Simulation summary

At the DFT-r2SCAN level, hexagonal wurtzite AlN containing yttrium on 25% of cation sites, arranged as whole columns along [0001] (stress-free, Al36Y12N48 cell) (remark: the same calculation in r2SCAN+rVV10 missed its lab check) shows a high-frequency dielectric constant perpendicular to the c axis of 4.98 and an ε_∞ parallel to c of 4.92.
According to DFT-PBEsol, polar Pca2₁ HfO₂ containing Ca on 3.12% of cation sites together with compensating O-site vacancies on 1.56% of O sites ((111) film at -2% biaxial strain, one quasi-random Hf31CaO63 cell, uniform polarization reversal with oxygen crossing the cation planes, through Pbcm) (remark: the same calculation in r2SCAN+rVV10 missed its lab check; real films switch at far lower fields) has an E_c (intrinsic, max. path slope, forward) of 18.6 MV/cm and a homogeneous-switching coercive field from the path's steepest slope, backward of 21.6 MV/cm.
According to HSE06 on r2SCAN geometries, an O atom (neighbours In at 2.13 Å (which has 6 O), In at 2.17 Å (5 O), In at 2.19 Å (5 O), In at 2.27 Å (6 O); 3.29 Å from the defect) at an O vacancy holding one H (charge 0; as H on metal; the missing O was bonded to 4 In; nearest metals In at 1.9 Å, In at 2.0 Å, In at 2.4 Å, In at 3.8 Å and In at 3.8 Å) in amorphous In-Ga oxide (In:Ga = 3:1) (remark: a learned potential made the glass; it may ionize in a larger cell; this form is never the stable one in HSE06) has a l = 0 component of the spin population in the atom's PAW augmentation sphere of 0.006 electrons and a p-projected spin density integrated over the atomic PAW sphere of 0.036 electrons.
According to LAK on r2SCAN geometries, a Ga atom (bonded to 4 O; to 5 O without the defect; 2.38 Å from the defect) at an O vacancy holding two H (charge +2; as one H on metal and a hydroxyl; the missing O was bonded to 3 Ga; nearest metals Ga at 1.8 Å, Ga at 1.9 Å, Ga at 2.4 Å, Ga at 3.1 Å and Ga at 3.5 Å) in Ga₂O₃ in the amorphous state (remark: such values missed their lab check; a learned potential made the glass) has a ⁷¹Ga C_Q of 54.1 MHz.
At the DFT-r2SCAN level, the four-layer hexagonal inclusion on (111) in Al (Fm3̄m) (both faces together) (remark: not checked against measurements) shows a fault energy per unit area of 353 mJ/m² and an unrelaxed fault energy of 362 mJ/m².
At the LAK on r2SCAN geometries level, GaN (P63mc) with Si on 6.25% of the Ga sites (2.7×10²¹ cm⁻³) (periodic array of neutral dopants, at the undoped r2SCAN lattice, no spin-orbit coupling) (remark: the same calculation in HSE06 missed its lab check) shows a calculated change in the gap between the host-like VBM and CBM on doping of -0.102 eV.
According to rev-vdW-DF2, PF3 adsorbed on Co/Si-terminated CoSi(100) precovered with 15.4 Si per nm² (1.56 nm² cell) (remark: this method missed its lab check on clean surfaces; the layer is metastable; the clean surface's cell may differ in width; it binds differently on the clean surface) has an adsorption energy relative to that on the clean surface (positive = destabilized) of 1.55 eV.
At the r2SCAN+rVV10 on rescaled rev-vdW-DF2 geometries level, one fluorine atom replacing a host atom in the outermost atomic plane of the stepped (321) face of molybdenum (F relaxes off the site) (remark: the same calculation in rev-vdW-DF2 missed its lab check on pure metals; metastable, as the impurity lies lower away from the site) shows a ΔE for host + HF(g) → host with F replacing one Mo + ½ H₂(g) + Mo(s) of -1.45 eV and a segregation energy relative to the equivalent site 4.0 Å below the surface (negative if this site is favored) of -5.21 eV.
According to ωB97M-V//ωB97X-D3(BJ), the gas-phase reaction SnBr₃I⁻ → SnBr₃ + I⁻ (remark: not checked against measurements) has an E_diss at 0 K of 1.99 eV.
According to RPBE on r2SCAN+rVV10 geometries, single Zn atom on freestanding monolayer 1H-MoS₂ with an O_S substitutional defect in the upper face (remark: not checked against measurements) has an energy barrier for penetration through the sheet from above, measured from the landing site of 5.83 eV and a crossing barrier from the lower face to the upper face, with the landed adatom as initial state of 5.90 eV.
According to optB86b-vdW on r2SCAN geometries, La migration by the vacancy mechanism in Al3Sc (Pm-3m) (on Al's site, paired with a vacancy of Al) (remark: not checked against measurements) has an impurity–vacancy binding energy (positive if attractive) of 1.41 eV.
At the DFT-r2SCAN level, a Ga atom (bonded to 5 O at 1.87 to 1.99 Å) in amorphous Ga-Zn-O with Ga:Zn = 5:1 (defect-free, quenched sample 2) (remark: such values missed their lab check; a learned potential made the glass) shows a ⁷¹Ga C_Q of -13.8 MHz and an asymmetry η_Q of the quadrupole coupling tensor of 0.73.
According to transition-state theory on ωB97M-V//r2SCAN+rVV10, H2 adsorbed on a full inhibitor layer of ethanol (bound by EtOH + OH* → C2H5O* + H2O; 3.4 per nm²) on amorphous SiO2 with 4.1 OH per nm² (1.45 nm² cell) (remark: r2SCAN+rVV10 missed its lab check on layers' densities and losses; one patch of a glass that a learned potential made; the slab has a lower form) has an Arrhenius activation energy of molecular desorption at 250 °C of 0.03 eV, a base-10 logarithm of the rate constant for desorption of the intact molecule in s⁻¹ at 150 °C of 11.9, a base-10 logarithm of the rate constant for desorption of the intact molecule in s⁻¹ at 250 °C of 12.0, a base-10 logarithm of the rate constant for desorption of the intact molecule in s⁻¹ at 350 °C of 12.0 and a base-10 logarithm of the rate constant for desorption of the intact molecule in s⁻¹ at 450 °C of 12.0.
At the scalar-relativistic r2SCAN level, the Ni–Ge pair (neutral atoms, isolated) (lowest electronic state found, relative to the separate atoms) (remark: not checked against measurements) shows a potential energy of interaction with the atoms 0.25 Å apart of 9273.2 eV, a potential energy of interaction with the atoms 0.3 Å apart of 6059.6 eV, a potential energy of interaction with the atoms 0.35 Å apart of 4100.6 eV, a potential energy of interaction with the atoms 0.4 Å apart of 2760.2 eV, a potential energy of interaction with the atoms 0.45 Å apart of 1919.5 eV and a potential energy of interaction with the atoms 0.5 Å apart of 1380.9 eV.
According to rev-vdW-DF2//r2SCAN+rVV10, the reaction N-H* + MoOCl4 → N-MoCl4(OH)* on NH₂/NH₃-terminated AlN(0001), with NH₂ on 3/4 and NH₃ on 1/4 of the topmost Al atoms (1.00 nm² cell) (remark: r2SCAN+rVV10 missed its lab check on barriers; other bonds change too; the polar slab has an unscreened field) has an E_TS relative to the separated reactants of 0.45 eV.
At the r2SCAN+rVV10 level, the reaction O-H* + butanal → O-(butanal·H)* on amorphous WO3 with 4.1 OH per nm² (a model of tungsten's native oxide) (1.46 nm² cell) (remark: not checked against measurements; one patch of a glass that a learned potential made) shows a reaction energy from the separated reactants to the adsorbed products of -0.79 eV.
At the scalar-relativistic ωB97M-V level, the Al–Ge pair (neutral atoms, isolated) (lowest electronic state found, head-on collision, by centre-of-mass energy) (remark: not checked against measurements) shows a minimum approach distance at an energy of 1 eV of 1.814 Å, a minimum approach distance at an energy of 3 eV of 1.695 Å, a minimum approach distance at an energy of 10 eV of 1.470 Å, a minimum approach distance at an energy of 30 eV of 1.200 Å, a minimum approach distance at an energy of 100 eV of 0.905 Å and a minimum approach distance at an energy of 300 eV of 0.688 Å.
According to DFT-r2SCAN, a Ta-on-Hf substitution (TaHf) in monoclinic HfO₂ (P2₁/c) (in its lowest form at each charge) (remark: not checked against measurements) has a minimum eigenvalue of the elastic dipole tensor P(q = +1), electron chemical potential at the VBM (positive for a defect that expands the host) of -7.8 eV, an intermediate principal value of the elastic dipole tensor (positive = expansive) for charge state +1, Fermi level at the VBM of -3.9 eV and a largest eigenvalue of the defect force-dipole tensor at charge +1, with the Fermi level at the valence band edge (positive when the defect expands the lattice) of -2.7 eV.
At the r2SCAN-D4//ωB97X-D3(BJ) level, the gas-phase dissociative ionization e⁻ + SiCl3(OPh) → SiCl2(OPh) + Cl⁺ + 2 e⁻ (remark: not checked against measurements) shows a thermodynamic energy threshold E_thr at 0 K of 17.70 eV.
At the RPBE on r2SCAN+rVV10 geometries level, lone copper atom on a free-standing one-layer 1T-SnS₂ membrane with two S vacancies, one in each face and as near each other as possible (remark: the same calculation in r2SCAN+rVV10 missed its lab check) shows a binding energy at the global-minimum site with respect to the free atom, positive if bound of 2.43 eV, a penetration transition-state energy vs. free atom of -1.58 eV, a most favorable site energy, adatom on the perfect sheet as reference of -0.22 eV and a transition-state energy of through-layer migration, adatom on the pristine layer as reference of 0.64 eV.
At the DFT-PBEsol level, Al5 on θ-TaN(0001) terminated by a full NH layer in place of the next N (lowest heaped or upright form) (remark: an idealized termination) shows a smallest Al-Al separation within the cluster of 2.49 Å, a distance to the nearest surface N atom of 1.90 Å, a net atomic charge summed over the cluster, Bader method of 4.35 e, a μ_spin(cluster), Hirshfeld of 0.0 μB and an E_adh, frozen free-cluster reference (positive = bound) of 7.51 eV.
According to PBE0-D3(BJ)//ωB97X-D3(BJ), the gas-phase ion-pair formation e⁻ + APTES → CH3CH2OSi(OCH2CH3)CH2CH2CH2NH2⁺ (rearranged) + OEt⁻ + e⁻ (parent molecule: (3-aminopropyl)triethoxysilane) (remark: not checked against measurements) has a thermodynamic energy threshold E_thr at 0 K of 7.10 eV.
According to B2GP-PLYP-D3(BJ)//ωB97X-D3(BJ), the CF₃CF + F⁺ + 2e⁻ channel in the electron ionization of gas-phase C₂F₅ (parent molecule: pentafluoroethyl radical) (remark: not checked against measurements) has a thermodynamic energy threshold E_thr at 0 K of 22.19 eV.
According to ωB97X-D3(BJ), the vapor-phase conversion of WCl₅ and SiCl₃ into WCl₄ and SiCl₄ by an abstraction mechanism has a length of the reacting W–Cl bond in the first reactant of 2.30 Å, a BO_Mayer(W–Cl) of the reacting bond in reactant 1 of 1.10 and a W Hirshfeld charge (first reactant) of 0.51 e.
According to r2SCAN+rVV10, one Kr atom in hydrogenated amorphous silicon-carbon alloy (a-SiC:H) with 42 at.% H (model composition Si₄₀C₄₄H₆₀) (at one cell's lowest site, centred 2.23 Å from the nearest atom of the undisturbed glass, closest contact Kr to H 2.48 Å) (remark: not checked against measurements; the glass is a bond-switching model) has a solution energy (relative to the free gas, negative if bound) of 0.20 eV and a ZPE correction to E_sol of 0.02 eV.
According to LAK on r2SCAN geometries, an O atom (bonded to 2 In and 1 Ga at 1.81 to 2.25 Å) in amorphous mixed oxide of indium, gallium and zinc in the atomic proportions 4:2:3 (defect-free, quenched sample 4) (remark: such values missed their lab check; a learned potential made the glass) has a C_Q (e²qQ/h) of ¹⁷O of 3.58 MHz.
According to ωB97M-V/SMD//B3LYP-D4, the wet-etch step in which HCl in water breaks the Ge-Si bond of the SiGe cluster model GeH₂(SiH₃)-SiH₃ (3 further explicit waters, etchant at 1 mol/L, its parts already together, direct path with no adduct) (remark: this method missed its lab check) has an electronic energy of the entrance-channel complex relative to the separated-reactant asymptote of -20.1 kJ mol⁻¹, an electronic energy of the transition state relative to the separated reactants (Ge-Cl forms, Ge-Si breaks and H transfer) of 124.2 kJ/mol and an electronic energy of the exit-channel complex relative to the separated-reactant asymptote of -37.0 kJ mol⁻¹.
At the DFT-PBEsol level, the perovskite compound SrTiO₃ ((110) film clamped to the lattice of CaRuO3, space group Imm2, pseudocubic axes a ≤ b, single domain at 0 K and fixed strain) (remark: the same calculation in r2SCAN+rVV10 missed its lab check; functionals disagree on whether it's polar; seems to include a switch that may be irreversible; the cell is polar, so this may be a frozen ferroelectric's response; omits the quantum motion that keeps real SrTiO3 non-polar) shows an out-of-plane dielectric constant between fields of ±1 MV/cm of 268, a through-thickness polarization induced by a 1 MV/cm field (polarity with the weaker response) of 11.82 μC cm⁻² and an electrostatic energy density stored at 1 MV/cm in the dielectrically stiffer direction along the film normal of 4.70 J/cm³.
According to rev-vdW-DF2, the decomposition of surface-bound BHCl to surface-bound BH and chlorine adatom on Co(0001) (remark: this method missed its lab check) has an activation energy from the adsorbed reactant of 0.45 eV.
According to r2SCAN+rVV10, adsorbed HfCl₄ on Ge(111):Cl with every surface Ge site bearing one Cl (coverage 0.80 per nm², intact) (remark: not checked against measurements) has an E_ad (negative values indicate attraction to the surface) of -0.33 eV.
At the rev-vdW-DF2 level, Ru(C₂H₅)(CO)₂ adsorbed on the Ru(101̄1) surface (remark: some starts fell apart, so it may be short-lived) shows a shortest Ru-Ru bond length at the adsorbate/surface interface of 2.55 Å, a shortest C–Ru bond length between adsorbate and surface of 1.96 Å, a shortest O–Ru bond length between adsorbate and surface of 2.20 Å, a longest Ru-C bond length in the adsorbate of 2.51 Å, an internal C-C bond length of the adsorbate of 1.50 Å and a C–H bond distance in the adsorbate of 1.15 Å.
At the LAK level, Cu₂As (P4/nmm) (remark: not checked against measurements) shows a ρ₀λ product along a (constant mean free path approximation) of 9.42 ×10⁻¹⁶ Ω m², a ρλ along the c axis at constant λ of 13.8 ×10⁻¹⁶ Ω m² and a ρλ averaged over directions at constant λ of 10.5 ×10⁻¹⁶ Ω m².